Simulation summary

Within RPA@PBEsol, CuPt in P4/nmm (remark: doubtful: it includes the strain energy of another functional's geometry) is found to have a formation energy of -0.08 eV/atom.

Within PBEsol, PtRh2Ru in I-4m2, no. 119 is found to have a lowest optical phonon at the zone centre (negative if imaginary) of 165.8 cm⁻¹, a resistivity from phonons at 300 K (in the basal plane) of 7.579 μΩ cm, a resistivity from phonons at 300 K (along c) of 9.216 μΩ cm, an electron-phonon coupling constant λ of 0.391 and an electrons' mean free path at 300 K of 6.213 nm.